First-principles data

bixbyite indium(III) oxide, sulfur atom occupying an oxygen lattice site (S<sub>O</sub>), charge +2, atom: S with 1 O at 1.68 Å and 3 In at 2.37 to 2.63 Å, part of the defect by HSE06 ΔSCF on r2SCAN geometries (remark: such values missed their lab check, which had only other elements) → ΔE<sub>B</sub>(S 2p) relative to S_O (q = 0) 3.02 eV
gaseous pentakis(dimethylamido)tantalum (Ta(NMe2)5), C atom (bonded to 3 H and N; one of 10 alike), isolated molecule by PBEsol ΔSCF on r2SCAN+rVV10 geometries (remark: its lab check passed, but lacked some of these elements) → C 1s binding energy (referenced to the vacuum level, calibrated to one measured line) 290.62 eV, C 1s BE shift from C with 4 bonded H neighbors in CH<sub>4</sub> vapor -0.22 eV
trivalent silicon defect bonded to three Si atoms near the interface of La-doped HfO<sub>2</sub>/SiO<sub>2</sub> on Si(001), 0.7 Å into the Si from interface 4, the lower (001) face of Si against SiO2, Fermi level at the VBM of Si, against H2 molecules by DFT-r2SCAN (remark: one site in one model; not checked against measurements) → defect formation energy from the H-passivated site, charge state +1 0.99 eV, defect formation energy from the H-passivated site, charge state 0 0.88 eV, defect formation energy from the H-passivated site, charge state -1 1.66 eV
gaseous Ru(O)H2, name: dihydridooxoruthenium by binary-encounter-Bethe (BEB) theory on Hartree-Fock orbitals with an ωB97M-V threshold (remark: not checked against measurements; Hartree-Fock's electronic state may differ from DFT's) → maximum total electron ionization cross section σ<sub>max</sub> 7.09 Å², energy of the electron-impact ionisation cross-section maximum 84 eV
c-silicon, sulfur–vacancy pair (S<sub>Si</sub>–V<sub>Si</sub>), net spin 1 μB at charge +1 and 0 μB at charge 0 by DD-r2SCAN (remark: the spin is unsure; a lower electronic state was found; other motions may carry the capture; such barriers missed their lab check, and real ones can be far lower) → E<sub>b</sub> (Marcus), electron capture, q = +1 0.06 eV
Heusler YAu2In (space group Fm-3m) by PBEsol + Boltzmann transport with electron-phonon scattering (remark: the same calculation in r2SCAN missed its lab check; the phonons aren't converged) → electron-phonon resistivity ρ<sub>e</sub>-ph at T = 295 K 19.6 micro-ohm cm, carrier mean free path of the electrons at 295 K, as the ρλ product over the electron-phonon resistivity 5.85 nm
amorphous SiBCN network in which 8% of the atoms are hydrogen (simulation cell Si<sub>28</sub>B<sub>24</sub>N<sub>54</sub>C<sub>8</sub>H<sub>10</sub>), reaction B-N + H2O → B-OH + H-N of one molecule with one B-N bond, at one 1.44 Å bond picked for a low product, with the attacked B bonded to 2 N and 1 C, and the leaving N to 1 H and 2 B at angles of 104° and 114° to the bond by rev-vdW-DF2 on r2SCAN+rVV10 geometries (remark: the same calculation in r2SCAN+rVV10 missed its lab check on reaction energies; the glass is a bond-switching model; this glass's gap and easiest reactions may be those of defects) → reaction energy ΔE referenced to the isolated molecule and the bare glass, negative if favorable -2.18 eV
amorphous In-Zn oxide (In:Zn = 1:3), Zn atom (with a share of the trapped electrons; neighbours O at 1.92, 1.99 and 2.13 Å; nearest metal Zn at 2.39 Å; 1.83 Å from the defect) at an O vacancy holding one H (charge -1; as H on metal; the missing O was bonded to 1 In and 3 Zn; nearest metals Zn at 1.5 Å, Zn at 1.7 Å, Zn at 1.8 Å, Zn at 2.6 Å and Zn at 2.9 Å) by r2SCAN ΔSCF (remark: not checked against measurements; a learned potential made the glass; metals trap two of the electrons, and in HSE06 such forms are almost never as stable as charge +1; without the cell's charged background, about 0.2 eV higher per unit of positive charge) → XPS chemical shift ΔE<sub>b</sub> of the Zn 2p level relative to its mean in the defect-free film 0.30 eV